anisotropic Eliashberg theory in PBEsol predicts that rhombohedral Sc2TaMoC4 (space group R-3m) has a Tc obtained by solving the anisotropic Eliashberg equations of 11.9 K.